Computed values

Compound & Space group & Case & Method & Remark & ZPL (h⁺ capture at q = 0) [eV] & Franck-Condon shift d$_{FC}$ for capture of a hole by a center of charge 0 [eV] & Average phonon energy for hole capture in charge state 0 [meV] & Lower bound on the Huang–Rhys factor S for hole capture in charge state 0 & Crossing-point barrier for nonradiative multiphonon hole capture by the center in charge state 0 [eV] & Peak emission energy E$_{em}$ for hole capture at charge 0 (if radiative) [eV] \\
\hline
trigonal HfMo$_{2}$O$_{8}$ & P-31c & Cl$_{\mathrm{O}}$ center, 12i site at (0.05, 0.36, 0.8) & r2SCAN+rVV10 with HSE06 band edges & further charges may be stable & 3.57 & 1.01 & 82 & 12.4 & 1.61 & 2.56 \\